According to HSE06 at r2SCAN's lattice, a complex of the chlorine interstitial and a carbon substitutional in Si-I (charge +1, C1 symmetry, local vibrational mode: the 3rd highest of 3) has a harmonic wavenumber for a supercell of 64 lattice sites with single-k-point sampling of 594 cm^-1.
At the scalar-relativistic MP2 level, the S + Hf system (two neutral atoms in free space) (lowest electronic state found, head-on collision, by centre-of-mass energy) (remark: not checked against measurements) shows a closest-approach distance at 1000 eV of 0.575 Å.
At the r2SCAN+rVV10 level, H2S adsorption on the pristine WC(0001) slab with W termination (coverage 1.14 per nm², intact) (remark: at best metastable, as a reacted form is lower in r2SCAN+rVV10) shows a d_min(S_ads-W_surf) of 2.44 Å and a largest change in d(S–H) from the free to the adsorbed molecule of 0.036 Å.
At the rev-vdW-DF2 level, CH3C(CH2)(CH3)NH2/TiN(100) with mixed N/Ti termination (remark: this method missed its lab check) shows an E_f [CH4(g)/NH3(g)/H2(g) reference] of 2.18 eV.
According to binary-encounter-Bethe (BEB) theory on Hartree-Fock orbitals with an ωB97M-V threshold, gaseous Ta(NtBu) (name: (tert-butylimido)tantalum) (remark: not checked against measurements; its ionization threshold is unsure; Hartree-Fock's electronic state may differ from DFT's) has a Maxwell-averaged electron ionisation rate coefficient ⟨σv⟩ at Te = 2 eV of 1.5e-15 m³/s, a Maxwell-averaged electron ionisation rate coefficient ⟨σv⟩ at Te = 3 eV of 7.7e-15 m³/s, a Maxwell-averaged electron ionisation rate coefficient ⟨σv⟩ at Te = 5 eV of 3.6e-14 m³/s and a Maxwell-averaged electron ionisation rate coefficient ⟨σv⟩ at Te = 10 eV of 1.5e-13 m³/s.
At the DD-r2SCAN level, Rh on Zr's site in monoclinic ZrO2 (space group P21/c) (net spin 1 μB at charge 0 and 0 μB at charge -1) (remark: such values missed their lab check) shows a vertical luminescence energy for conduction-band electron capture, initial defect charge 0 of 2.99 eV and a vertical absorption energy for exciting an electron from the defect at charge -1 to the conduction band of 4.65 eV.
According to r2SCAN+rVV10, the etch step *Ga + *OH + HCl(g) + H2O(g) → *Ga-Cl + H2O(g) + H2O(g) (HCl turning OH into H2O, with H2O as the proton's relay) on OH/H-terminated GaN(10-10) (one OH per surface Ga, one H per surface N) (0.99 nm² cell) has a zero-point correction to the activation barrier (from an intermediate) of 0.01 eV, a ZPE(TS) − ZPE(separated reactants) of 0.23 eV, a zero-point contribution to the pre-reaction co-adsorption energy of the two molecules of 0.15 eV and a ΔE_ZPE (separated reactants → separated products) of 0.05 eV.
According to harmonic transition-state theory on RPBE//rev-vdW-DF2, *AlHF2 → *AlHF + *F on the Al/Ir-terminated IrAl(110) facet (remark: the saddle has no imaginary mode on a rigid slab) has a log10 of the reactive uptake coefficient per gas-surface collision at T = 300 °C of 0.0.
According to B3LYP-D4/C-PCM, the second intermediate in the aqueous cleavage of the Si-O bond of SiH(OSiH3)2-OSiH3 (a cluster model of hydrogen silsesquioxane) by HF with H3O⁺ (3 further explicit waters, etchant at 1 mol/L, its parts already together, associative path; at this point: adduct) has a r(Si–O_leaving) of 2.017 Å, a new-bond length d(Si–F) of 1.698 Å and a ∠(new bond, bond to LG) of 178 deg.
According to LC-ωPBE-D3(BJ)/SMD//B3LYP-D4, the aqueous reaction with reactants HCl and GeCl3(OGeH3) and products GeCl4 and GeH3(OH) (undissociated molecules at 1 mol/L in pure water, no explicit solvent) (remark: checked against only a few measurements) has a ΔrG(25 °C) of -9.8 kJ mol⁻¹.
According to HISS, the F_O defect in a-Ga-Zn-O (Ga/Zn = 1/5) (at an O site originally bonded to Zn at 1.96 Å, Zn at 2.00 Å, Zn at 2.02 Å, Zn at 2.03 Å) (remark: a learned potential made the glass; not checked against measurements; one site in one model; the ion has left its site, so it's more like an interstitial near a neutral vacancy) has a charge-state transition level (+/−) under the CBM of -0.30 eV.
According to r2SCAN+rVV10, the reaction SiCl4(g) → SiCl3* + Cl* (dissociative adsorption) at the two atoms of one dimer (bare Ge and bare Ge) on otherwise H-terminated Si(001)-(2×1) (2.36 nm² cell) (remark: not checked against measurements) has an E_ads of the unreacted molecule (negative = bound) of -0.42 eV and a reaction energy from separated reactants to product of -1.83 eV.
According to PBEsol on HSE06 geometries, a complex of a zinc vacancy and an aluminum substitutional on gallium in InGaZnO4 (space group P2/m) (Ga and Zn ordered in rows, charge -1, spin 1/2, about C1 symmetry, nucleus: Al with 5 O at 1.81 to 1.99 Å, part of the defect, 3.98 Å from the atom with the most spin) (remark: this charge is never the stable one; the isotropic part lacks core polarization) has a ²⁷Al isotropic hyperfine coupling constant of -0.46 MHz and a ²⁷Al dipolar hyperfine coupling b (A∥ = a_iso + 2b) of 0.21 MHz.
At the RPBE//rev-vdW-DF2 level, the reaction Rh(EtCp)* → Rh(cyclo[C(CHCH3)CHCHCHCH])* + H* on Rh(111) (remark: this method puts whole depositions too far uphill) shows a reaction energy with each species adsorbed separately of 0.58 eV.
According to rev-vdW-DF2//r2SCAN+rVV10, the reaction N-H* + AsH3 → N-AsH2* + H2 on amorphous Si3N4, surface groups: 4.3 NH2/nm² + 4.3 NH/nm² (1.16 nm² cell) (remark: r2SCAN+rVV10 missed its lab check on barriers; its edge-sharing tetrahedra may be unusually reactive; one patch of a glass that a learned potential made; the saddle covers only part of the step; the slab has a lower form) has a surface reaction barrier starting from the adsorbed state of 2.17 eV and an ETS − E(separated reactants) of 1.85 eV.
According to HSE06 (relaxed in HSE06), Cl on O's site in amorphous In-Ga-Zn oxide (In:Ga:Zn = 1:4:1) (at an O site originally bonded to Ga at 1.83 Å, Ga at 1.87 Å, In at 2.25 Å) (remark: a learned potential made the glass; not checked against measurements; one site in one model) has an energy of the oxygen vacancy filling reaction with half a molecule of Cl2 (defect charge 0 unfilled and +1 filled, Fermi level at the conduction band minimum, negative if favoured) of -1.89 eV and an energy of the oxygen vacancy filling reaction with half a molecule of Cl2 (defect charge +2 unfilled and +1 filled, Fermi level at the conduction band minimum, negative if favoured) of -2.81 eV.
At the ωB97M-V/SMD//B3LYP-D4 level, the aqueous cleavage of the B-O bond of [B(OH)2(OOH)-OH]⁻ by H2O2 (keeping its O-O bond) (3 further explicit waters, etchant at 1 mol/L, dissociative path) (remark: this method missed its lab check) shows a gas-phase electronic contribution to the activation free energy at 25 °C of -129.1 kJ mol⁻¹, a continuum solvation contribution to the Gibbs energy of activation at 25 °C of 129.2 kJ mol⁻¹, a zero-point energy contribution to the Gibbs free energy of activation at 25 °C of 8.3 kJ mol⁻¹, a thermal contribution to the activation enthalpy (excluding zero-point energy) at 25 °C of -4.3 kJ mol⁻¹ and a contribution of the entropy of activation to ΔG‡ at 25 °C (−TΔS‡) of 59.3 kJ mol⁻¹.
At the r2SCAN (VASP) level, Sn_Ga at the (111) CTB in GaAs (space group F-43m) (a rotation twin, charge +1) shows a QTAIM charge of Sn in the site adjacent to the fault plane of 0.8 e, a d_min(Sn–As) at the site closest to the fault plane of 2.602 Å, an off-center displacement of Sn at the site closest to the fault plane of 0.01 Å, a net atomic charge of Sn from Bader analysis, far from the fault of 0.8 e, a shortest Sn–As bond length far from the fault of 2.599 Å and an off-center displacement of Sn far from the fault of 0.01 Å.
At the ωB97M-V/SMD//B3LYP-D4 level, the first transition state in the aqueous cleavage of the Si-Si bond of Si(SiH3)2(OH)-SiH3 (a cluster model of silicon) by HF (4 further explicit waters, etchant at 1 mol/L, associative path; at this point: Si-F forms) shows a Si–Si(leaving group) Wiberg bond index of 0.90, an IAO charge on the central Si atom of 0.61 e, an IAO charge on the leaving Si of 0.28 e and a Wiberg bond index (WBI) for the incipient Si–F bond of 0.18.
According to r2SCAN-D4/SMD//B3LYP-D4, Si-Si bond cleavage in SiH2(OH)-SiH2SiH3 (a cluster model of silicon) by F⁻ in aqueous solution (3 further explicit waters, etchant at 1 mol/L, associative path) (remark: this method missed its lab check) has a ΔGRC relative to isolated reactants (T = 25 °C) of 13.9 kJ mol⁻¹, a free energy of the Si–F bond-forming transition state TS1 relative to the isolated reactants at 25 °C of 42.4 kJ mol⁻¹, a relative Gibbs energy of intermediate 1 (adduct, 25 °C, separated reactants = 0) of 32.1 kJ mol⁻¹, a Gibbs free energy of TS2 (Si–Si bond cleavage) relative to the separated reactants at 25 °C of 45.9 kJ mol⁻¹, a free energy of intermediate 2, with the bond cleaved and a new group on the centre, relative to the isolated reactants at 25 °C of 32.5 kJ mol⁻¹ and a free energy of the third activated complex (H transfer) relative to the sum of the individual reactant free energies at 25 °C of 23.8 kJ mol⁻¹.
According to scalar-relativistic r2SCAN, an isolated pair of neutral Cd and Lu atoms (lowest electronic state found, positive if the Lu end is positive) has a permanent dipole moment (PDM) at R = 0.9 Å of 4.64 D, a permanent dipole moment (PDM) at R = 1 Å of 4.71 D, a permanent dipole moment (PDM) at R = 1.1 Å of 4.85 D, a permanent dipole moment (PDM) at R = 1.2 Å of 5.01 D, a permanent dipole moment (PDM) at R = 1.3 Å of 3.27 D and a permanent dipole moment (PDM) at R = 1.4 Å of 3.50 D.
According to HSE06 on r2SCAN+rVV10 geometries, wurtzite AlN with Sc on 45.8% of the cation sites (stress-free, one quasi-random Al26Sc22N48 cell, lowest unconstrained path found for polarization reversal in 48 formula units) (remark: the saddle is unconfirmed) has a calculated band gap (at the transition state) of 2.5 eV.
According to r2SCAN+rVV10, the band of the O-H stretch of weakly hydrogen-bonded OH bonded to Hf and Si (one mode per cell) at the reacting site after the step O-HfCl3* + N2H4 → O-HfCl2(NHNH2)* + HCl (earlier: HfCl4 binds at O-H and loses Cl as HCl) on Q³ α-cristobalite SiO2(101) surface (4.9 SiOH nm⁻²) (1.6 nm² cell) (remark: the product may have lower forms) has a mean internuclear distance r of the bonds taking part in the stretch of 0.973 Å, a bond-parallel Cartesian force constant k∥ between the two bonded atoms of 44.8 eV/Å² and a H-bond length d(H···O) of 2.42 Å.
According to RPBE, pseudomorphic Os on TiN(111), with a full layer of O in the places of the next N (remark: the same calculation in r2SCAN+rVV10 missed its lab check on wetting; an idealized termination) has a wetting energy per atom for monolayer 1 (relative to unstrained bulk metal, negative if wetting is favorable) of 3.35 eV, a formation energy per atom of monolayer 2 relative to the unstrained bulk metal of -0.52 eV, a formation energy per atom of monolayer 3 relative to the unstrained bulk metal of 0.23 eV, a change in surface free energy from the first ML at 0 K, with the metal chemical potential set to the bulk metal of 6.94 J m⁻² and a monolayer binding energy per adatom, relative to atoms in vacuum, for the first ML (> 0 if bound) of 4.25 eV.